DFT results

- BaPd2Zn2 in Fddd: DFT-r2SCAN universal elastic anisotropy index 4.4
- CaGeP in P4/nmm: DFT-r2SCAN universal elastic anisotropy index 2.5
- Sc6IrIn5 in Immm: DFT-r2SCAN universal elastic anisotropy index 2.8
- Rh4Cu3 in I4/mmm: DFT-r2SCAN universal elastic anisotropy index 1.2
- Mn2CoNi2PtAl2 in P-4m2: DFT-r2SCAN universal elastic anisotropy index 1.8
- monoclinic LaCu6: DFT-r2SCAN universal elastic anisotropy index 0.56
- ScTi2ZnN in P4/mmm: DFT-r2SCAN universal elastic anisotropy index 0.10
- Nb2MoB6 in P6/mmm: DFT-r2SCAN universal elastic anisotropy index 0.33